- tetragonal Cd3Sn2SeTe4 (I4mm): PBEsol formation energy -0.30 eV atom⁻¹